We ran r²SCAN on r²SCAN+rVV10 geometries on a surface F atom (bonded to 2 Hf; 0.3 Å below the adsorbate-free surface's top heavy atom; one of 2 alike) beside intact adsorbed MgCp2 on fluorinated monoclinic HfO2(-111), with 18.3 F per nm² (coverage 0.76 per nm²) (remark: the surface is metastable, as it has a lower form; partly dissociated, with a bond stretched by over 18%; a bond of the surface opens) and found that its Bader charge of F (ground state) is -0.70 e, its Bader charge of F (with the core hole, counting its charge) is 0.00 e and its range of the initial-state F 1s shifts over the like atoms (highest less lowest) is 0.20 eV.